Simulation summary

a-GaZnO (Ga:Zn = 5:1), O atom (bonded to 2 Ga and 1 Zn; 3.64 Å from the defect) at interstitial H (charge -1; as a hydroxyl; nearest metals Ga at 2.4 Å, Ga at 2.5 Å, Ga at 2.6 Å, Ga at 2.6 Å and Ga at 2.9 Å) | r²SCAN (remark: not checked against measurements; a learned potential made the glass; metals trap two of the electrons; includes a lasting rearrangement of the glass; without the cell's charged background, about 0.2 eV higher per unit of positive charge; with the core hole its sign may differ) | initial-state O 1s binding-energy shift (relative to its element's mean in the defect-free film) -0.34 eV | initial-state O 1s binding-energy shift (relative to the same atom without the defect) -0.22 eV
amorphous In-Ga-Zn oxide (In:Ga:Zn = 3:2:1), O atom (bonded to 2 In and 2 Zn; 3.54 Å from the defect) at an O vacancy holding one H (charge +1; as H on metal; the missing O was bonded to 1 In, 2 Ga and 1 Zn; nearest metals Ga at 1.9 Å, In at 2.4 Å, Zn at 2.5 Å, Ga at 2.6 Å and Ga at 3.5 Å) | r²SCAN (remark: not checked against measurements; a learned potential made the glass; without the cell's charged background, about 0.2 eV higher per unit of positive charge; with the core hole its sign may differ) | initial-state O 1s binding-energy shift (relative to its element's mean in the defect-free film) -0.34 eV | initial-state O 1s binding-energy shift (relative to the same atom without the defect) 0.09 eV